r2SCAN predicts that rhombohedral yttrium copper sulfide (YCuS2) (No. 166) has a formation enthalpy of -1.5 eV/atom. PBEsol predicts that orthorhombic magnesium hafnium oxide (MgHf2O5) (No. 63) has a G_VRH of 64.90 GPa, a Young's modulus E in the Hill approximation of 171.0 GPa, a Poisson's ratio (Voigt–Reuss–Hill average) of 0.317, a vL (polycrystal) of 5.777 km/s and a vt (polycrystal) of 2.990 km/s. HSE06 predicts that cubic Al2RuCu intermetallic (No. 225) has a density of electronic states g(E) within roughly 0.2 eV on either side of the Fermi level of 0.321 states/eV per atom, a Fermi-surface average of vF of 8.493 10⁵ m/s, a G_VRH of 56.75 GPa, a Young's modulus E in the Hill approximation of 153.4 GPa, an elastic tensor component C11 of 198.1 GPa and an elastic tensor component C12 of 159.7 GPa. mTASK gives beta-TeO3 ([0001] axis strained uniaxially by +1.5%) a calculated minimum direct band gap of 2.441 eV. HSE06 gives tetragonal LaFe2SiP (No. 107) a formation enthalpy of -0.4 eV/atom. r2SCAN gives ScAu2Si2 (I4/mmm) a lowest Γ-point phonon frequency excluding acoustic modes (imaginary reported as negative) of 31.27 cm^-1. evGW0@PBEsol gives rhombohedral ordered Ga0.25Al0.75Sb0.25As0.75 (No. 160) a calculated Eg of 1.1 eV. r2SCAN+rVV10 gives rutile SnO2 (+3% shear deformation between [100] and [001]) a calculated Eg of 1.8 eV. Experimentally, unstrained SnO2 (rutile, P42/mnm) has a band gap of 3.7 eV (0 K). SevenNet-0 (machine-learned potential) gives Zr3TiNb2N6 (C2/m) a compression modulus of 289 GPa. CAM-B3LYP predicts that 1T-HfSe2 (P-3m1) has a calculated Eg of 3.7 eV. Measurements on it find a band gap of 1.13 eV. PBEsol gives tetragonal ZnHfBi intermetallic (No. 129) a compression modulus of 77 GPa. PET-OMat-S (machine-learned potential) predicts that tetragonal Ga4NAs2Bi (No. 121) has a lowest Γ-point phonon frequency excluding acoustic modes (imaginary reported as negative) of 69.02 cm^-1. PBEsol predicts that scheelite-type YVO4 (No. 88) has a total energy with respect to the I41/amd structure of 25.16 meV atom⁻¹. HSE06 predicts that rhombohedral ordered In0.5Al0.5P0.25Sb0.75 (No. 160) has an average volume per atom of 30 Å^3/atom. PBEsol+DMFT gives Nb2MoIn9 (Fmmm) a calculated Eg of 0.0 eV. WC gives tetragonal SrMgZnGa2 intermetallic (No. 119) (at 1 GPa) a density of electronic states g(E) within roughly 0.2 eV on either side of the Fermi level of 0.423 states/eV per atom. PBEsol gives HfZr3CN3 (Pm-3m) a formation enthalpy of -1.7 eV/atom. r2SCAN predicts that BaZnAlSi2 (I-4m2) has an e-ph resistivity at 300 K (I ∥ ab) of 35.58 uOhm cm, a phonon-limited resistivity along the c axis at 300 K of 70.91 uOhm cm, a λe-ph of 0.917 and an electronic mean free path at T = 300 K of 5.914 nm. HSE12 gives cubic barium ruthenium aluminum oxide (Ba2RuAlO6) (No. 225) (+3% shear deformation between [110] and [001]) (remark: not the ground state) a maximum local spin moment of 1.814 Bohr magnetons, a strain energy of 4.821 meV atom⁻¹ and a shear stress τ of 4.260 GPa. MACE-MPA-0 (machine-learned potential) predicts that Zr2MoAg (P4/mmm) has a lowest Γ-point phonon frequency excluding acoustic modes (imaginary reported as negative) of 88.08 cm^-1. PET-OMAD-S (machine-learned potential) predicts that BeSnP2 (I-42d) (remark: without LO-TO splitting) has an ω_max(Γ) of 592 cm^-1. MACE-MPA-0 (machine-learned potential) predicts that hexagonal sodium lithium telluride (NaLiTe) (No. 189) has a formation enthalpy of -1.0 eV/atom. CAM-B3LYP+SOC gives BaCa3O4 (P4/mmm) an average volume per atom of 16 Å^3/atom. HSE06+D3(BJ) predicts that trigonal AcF2I (No. 164) has a calculated minimum direct band gap of 5.343 eV.